Simulation summary

- ScAuAgGa(110) slab (F-43m), 9.2 Å thick: vdW-DF workfunction 3.70 eV
- Nb<sub>2</sub>Fe(100) slab (I4/mmm), 7.8 Å thick: r²SCAN workfunction 3.87 eV